[ωB97M-V//ωB97X-D3(BJ) (ωB97X-V for some structures)] gas-phase formation of W(CH3O)Cl5 and HCl from WCl6 and CH3OH by protonolysis: κ_Eckart (highest TS, 100 °C) = 1.4, κ_Eckart (highest TS, 200 °C) = 1.2, κ_Eckart (highest TS, 300 °C) = 1.2, κ_Eckart (highest TS, 400 °C) = 1.1
[ωB97M-V//ωB97X-D3(BJ)] gas-phase reaction MoF6 + SiH3NHSiH3 → Mo(N(SiH3)2)F5 + HF, second reactant: a molecular model of an imide bridge; surface modeled: silicon nitride: κ_Eckart (highest TS, 100 °C) = 1.1, κ_Eckart (highest TS, 200 °C) = 1.1, κ_Eckart (highest TS, 300 °C) = 1, κ_Eckart (highest TS, 400 °C) = 1
[ωB97M-V//ωB97X-D3(BJ)] gas-phase reaction HCl + cyclo[OSiH2OSiH2OSiH2] → HOSiH2OSiH2OSiH2Cl, second reactant: a molecular model of a siloxane ring of three Si; surface modeled: silica: κ_Eckart (highest TS, 100 °C) = 1, κ_Eckart (highest TS, 200 °C) = 1, κ_Eckart (highest TS, 300 °C) = 1, κ_Eckart (highest TS, 400 °C) = 1
[ωB97M-V//ωB97X-D3(BJ)] gas-phase reaction HCl + Si(NH2)4 → NH3 + SiCl(NH2)3, second reactant: a molecular model of an amino group; surface modeled: silicon nitride: κ_Eckart (highest TS, 100 °C) = 1, κ_Eckart (highest TS, 200 °C) = 1, κ_Eckart (highest TS, 300 °C) = 1, κ_Eckart (highest TS, 400 °C) = 1
[ωB97M-V//ωB97X-D3(BJ)] gas-phase ligand exchange between Nb(CH3)3Cl2 and AlH3 to form NbH(CH3)2Cl2 and AlH2(CH3): κ_Eckart (highest TS, 100 °C) = 1, κ_Eckart (highest TS, 200 °C) = 1, κ_Eckart (highest TS, 300 °C) = 1, κ_Eckart (highest TS, 400 °C) = 1
[ωB97M-V//ωB97X-D3(BJ)] gas-phase reaction SiCl3(CH2CH2CH3) + Si(OOH)(OSiH3)3 → Si(OSiH3)3(OOSiCl2(CH2CH2CH3)) + HCl, second reactant: a molecular model of a hydroperoxide; surface modeled: silica: κ_Eckart (highest TS, 100 °C) = 1, κ_Eckart (highest TS, 200 °C) = 1, κ_Eckart (highest TS, 300 °C) = 1, κ_Eckart (highest TS, 400 °C) = 1
[ωB97M-V//ωB97X-D3(BJ)] gas-phase silylation Ni(CH2CHCH2)Cp + SiH4 → Ni(SiH3)Cp + CH3CHCH2: Eckart tunneling coefficient of the highest-lying TS along the singlet reaction path at 100 °C = 1.5, Eckart tunneling coefficient of the highest-lying TS along the singlet reaction path at 200 °C = 1.3, Eckart tunneling coefficient of the highest-lying TS along the singlet reaction path at 300 °C = 1.2, Eckart tunneling coefficient of the highest-lying TS along the singlet reaction path at 400 °C = 1.1
[ωB97M-V//ωB97X-D3(BJ)] the gas-phase protolysis CoCp(CO)2 + CH3OH → Co(CH3O)(CO)2 + CpH: Eckart tunneling correction factor at 100 °C for the highest transition state on the triplet path = 1, Eckart tunneling correction factor at 200 °C for the highest transition state on the triplet path = 1, Eckart tunneling correction factor at 300 °C for the highest transition state on the triplet path = 1, Eckart tunneling correction factor at 400 °C for the highest transition state on the triplet path = 1